DFT results

bare Si(100)-p(2×2) surface with asymmetric dimers, one impact of a neutral 25 eV Ar atom, incident at 30° from the normal, on a line that passes 0.69 Å from Si at the top and 1.27 Å from Si 1.4 Å below the top, slab at 0 K, at the moment of the greatest force on the projectile by r2SCAN meta-GGA (remark: not checked against measurements; one trajectory, not a mean) → potential energy U, with U = 0 for the slab at rest and the projectile infinitely far away 9.41 eV
bare (100)-oriented MgO surface, one impact of a neutral 5 eV H atom, incident along the normal, on a line that passes 1.09 Å from O at the top and 1.11 Å from Mg at the top, slab at 0 K, at the moment of the greatest force on the projectile by r2SCAN+rVV10 on r2SCAN geometries (remark: not checked against measurements; one trajectory, not a mean) → potential energy U, with U = 0 for the slab at rest and the projectile infinitely far away 3.12 eV